Computed values

compound & space group & functional & remark & formation enthalpy [eV atom⁻¹] \\
\hline
ordered Hf$_{0.75}$Zr$_{0.25}$NbN$_2$ & #187 & GGA-PBE & doubtful: it includes the strain energy of another functional's geometry & -1.45 \\
Zr$_2$NbC$_2$N & #164 & GGA-PBEsol & - & -1.21 \\
In$_2$Ga$_4$Se$_3$S$_3$ & #8 & LDA & - & -0.62 \\
ordered Hf$_{0.5}$Ti$_{0.5}$NBr & #11 & LDA & doubtful: it includes the strain energy of another functional's geometry & -1.87 \\